{"compound": "HfO2(001) (monoclinic, hydroxylated, 7.6 bridging OH/nm²)", "system": "band of the bend of OH bonded to two Hf (the 2nd highest in wavenumber of 5 such; one mode per cell) at the reacting site after the step O-H* + (O)2HfCl2* → (O)3HfCl* + HCl (earlier: HfCl4 binds at O-H and loses Cl as HCl, then the grafted group loses Cl as HCl to another O-H; one surface proton had also moved), cell area 1.1 nm²", "method": "r2SCAN+rVV10", "remark": "such values missed their lab check in r2SCAN+rVV10; the product may have lower forms", "harmonic normal-mode frequency [cm⁻¹]": 1106, "harmonic wavenumber after deuteration (H → D) [cm⁻¹]": 802}
{"compound": "HCl adsorbed on Al/Cu-terminated η2-CuAl(001) (axes b < c < a)", "method": "rev-vdW-DF2", "zero-point energy change on adsorption (ΔZPE) [eV]": 0, "net QTAIM charge on the adsorbate [e]": -0.17, "ΔΦ_ads at an area of 1.23 nm² per adsorbate [eV]": 0.00, "harmonic ν_max of the adsorbate [cm⁻¹]": 1973}
{"compound": "GaAl3P4", "space_group": "#215", "system": "point defect Se_P, ordered alloy", "method": "r2SCAN", "QTAIM charge of the Se atom with the defect in the +1 charge state [e]": -1.41}
{"compound": "Mo", "space_group": "Im-3m", "system": "ordered alloy with Ir on 1 of 16 Mo sites, neutral Mo15Ir cell of symmetry Pm-3m, in tension along [100], other stresses relaxed", "method": "r2SCAN", "relative change in volume ΔV/V0 under 12.5% tensile strain [%]": 4.4, "relative change in volume ΔV/V0 under 13.8% tensile strain [%]": 4.4, "relative change in volume ΔV/V0 under 15% tensile strain [%]": 4.3}
{"compound": "Zn on Si's site near the interface of pseudomorphic Si0.75Ge0.25 on Si(001)", "system": "2.0 Å into the Si0.75Ge0.25 from interface 1, at a site bonded to 4 Si, Fermi level at the VBM of Si0.75Ge0.25, against hcp Zn and Si", "method": "HISS", "remark": "one site in one model; a hybrid's energy for a metal is a doubtful reference; not checked against measurements", "defect formation energy in charge state 0 [eV]": 2.62, "defect formation energy in charge state -1 [eV]": 2.70, "defect formation energy in charge state -2 [eV]": 3.24}
{"compound": "added oxygen atom in amorphous Ti47N33O20", "system": "in one simulation cell, at the highest saddle point of the most favorable long-range diffusion path, 2.02, 2.02 and 2.28 Å from neighboring Ti atoms, excluding zero-point energy", "method": "PBEsol on rescaled r2SCAN geometries", "remark": "not checked against measurements; the glass itself settled at a site, which makes this unsure; a cell of the glass isn't fully settled; the settled glass's own saddles weren't calculated, which makes the barrier unsure; a most stable site has a host atom moved to another place, and a lower one may have been missed; one hop may have a higher saddle; exchange with the host's own atoms wasn't searched, and may be easier; for H in metallic glasses such barriers are mostly above the measured ones; a learned potential made the glass", "Ea for diffusion [eV]": 2.29}
{"compound": "fluorinated wurtzite-phase ZnO(10-10) carrying 11.9 F/nm²", "system": "surface Zn atom (bonded to O and 2 F, and to O of the adsorbate; 0.9 Å below the adsorbate-free surface's top heavy atom) beside intact adsorbed MeOH, adsorbed at a surface density of 0.75 × 10¹⁴ per cm²", "method": "PBEsol ΔSCF on r2SCAN+rVV10 geometries", "remark": "its lab check passed, but had no case like this; the surface is metastable, as it has a lower form; its calibration, in a metal, may not carry over", "EB(Zn 2p3/2) (adsorbate-free surface E_vac = 0, calibrated to one experimental line) [eV]": 1027.67}
{"compound": "Si–N bond-breaking reaction between H3PO4 and SiF3-NHSiH3 (silicon nitride in the cluster approximation) under aqueous conditions", "system": "no further explicit solvent waters, etchant at 1 M, associative pathway", "method": "ωB97M-V/SMD//B3LYP-D4", "remark": "this method missed its lab check; the change with temperature is unreliable; ωB97M-V's Si-N barriers are far below those from measured etch rates", "ΔG‡(80 °C, largest rise from reactants or any earlier minimum) [kJ mol⁻¹]": 40.1, "log10(k_Eyring/s⁻¹) per bond at 80 °C with 1 mol/L etchant": 6.9, "ΔG‡(160 °C, largest rise from reactants or any earlier minimum) [kJ mol⁻¹]": 54.6, "log10(k_Eyring/s⁻¹) per bond at 160 °C with 1 mol/L etchant": 6.4}
{"compound": "wurtzite GaN with 4.17% Cr on the cation sublattice", "system": "0 GPa, Ga46Cr2N48 quasirandom supercell, single configuration", "method": "HSE06 on r2SCAN+rVV10 geometries", "remark": "this method missed its lab check", "calculated Eg (counting any defect levels) [eV]": 1.96}
{"compound": "aluminum nitride", "system": "point defect Ir_Al, spin-3/2 defect with charge -1 in a roughly C_3v configuration", "method": "PBEsol on HSE06 geometries", "integrated spin density summed over all Al sites [electrons]": 0.30, "integrated spin density summed over all Ir sites [electrons]": 1.72, "integrated spin density summed over all N sites [electrons]": 0.98}
{"compound": "a-Si3N4 with 4.3 NH2/nm² and 4.3 NH/nm²", "system": "etch step (*N)3Si(NH2) + HF(g) → (*N)3SiF + NH3(g) (HF replacing NH2, with a neighbouring group of the surface as the proton's relay), initial coordination shell of the reacting Si: 4 N at 1.73, 1.73, 1.79 and 1.79 Å, scissile bond 1.73 Å, supercell area 1.16 nm²", "method": "rev-vdW-DF2//r2SCAN+rVV10", "remark": "not checked against measurements; one patch of a glass that a learned potential made; one site of one small amorphous model; the surface is metastable, as it has a lower form", "adsorption energy ΔE_ads of the unreacted species (more negative = more strongly bound) [eV]": -0.97}
{"compound": "α-quartz SiO2(0001) with 9.7 geminal silanols per nm²", "system": "reaction O-H* + AlMe3 → O-AlMe2* + CH4 (first ligand exchange), 1.44 nm² cell", "method": "r2SCAN+rVV10", "remark": "not checked against measurements", "E_ads of the unreacted molecule (negative = bound) [eV]": -1.05, "net reaction energy including product desorption, from separated reactants to separated products [eV]": -2.02, "reaction energy at the most stable site found, from separated reactants to separated products [eV]": -2.87, "ΔE_rxn from the separated reactants to the adsorbed products, prior to desorption [eV]": -2.21, "desorption energy of the gas-phase product [eV]": 0.19}